Calculated properties

crystal; symmetry; case; functional; result; observed
orthorhombic Ti₇Ge; #59; -; DFT-r2SCAN; "mass density 5.09 g cm⁻³; ΔE vs. competing phases 37 meV/atom; E_coh 4.80 eV per atom; electronic DOS g(E_F) 0.61 per eV per atom"; -
Y2Rh2Hg3Zn5; Pm; -; DFT-r2SCAN; "mass density 10.36 g cm⁻³; E_coh 2.76 eV per atom; electronic DOS g(E_F) 0.039 per eV per atom"; -
monoclinic LaNi₂NO₅; #12; -; r2SCAN+U; "mass density 5.21 g cm⁻³; ΔE vs. competing phases 81 meV/atom; electronic DOS g(E_F) 0.34 per eV per atom"; -
monoclinic AuAl₂TiS₅; #11; -; r2SCAN+rVV10; "mass density 4.48 g cm⁻³; ΔE vs. competing phases 43 meV/atom; E_coh 4.67 eV per atom"; -
orthorhombic Ag₂CoGe₂Te₅; #51; -; r2SCAN+rVV10; "mass density 6.94 g cm⁻³; ΔE vs. competing phases 168 meV/atom; E_coh 3.14 eV per atom; electronic DOS g(E_F) 0.21 per eV per atom"; -
zircon-type gadolinium vanadate; -; -; DFT-r2SCAN; "mass density 5.48 g cm⁻³; ΔE vs. competing phases -211 meV/atom; E_coh 6.59 eV per atom"; density 5.48 g/cm³ (zircon, single crystal)
monoclinic Fe₃O₄ (iron(II,III) oxide); #12; -; r2SCAN+U; "mass density 5.08 g cm⁻³; ΔE vs. competing phases 19 meV/atom"; Fe3O4 (spinel, Fd-3m): density 5.24 g/cm³ (293 K)
GaP3N6; Pna21; -; r2SCAN+rVV10; "mass density 3.80 g cm⁻³; ΔE vs. competing phases -21 meV/atom; E_coh 4.78 eV per atom"; -
orthorhombic InTaN; #25; -; DFT-r2SCAN; "mass density 10.92 g cm⁻³; E_coh 5.90 eV per atom; electronic DOS g(E_F) 0.18 per eV per atom"; -
rhombohedral Y₂ScFe₆Os₃B₆; #166; -; DFT-r2SCAN; "mass density 9.22 g cm⁻³; ΔE vs. competing phases 96 meV/atom; E_coh 6.00 eV per atom; electronic DOS g(E_F) 0.44 per eV per atom"; -
triclinic Nb₂O₄(SeO₃); #2; without spin polarization; r2SCAN+rVV10; "mass density 4.75 g cm⁻³; E_coh 5.85 eV per atom"; -
hematite (ferric oxide); -; -; r2SCAN+U; "mass density 5.23 g cm⁻³; ΔE vs. competing phases -107 meV/atom"; density 5.2 g/cm³ (haematite)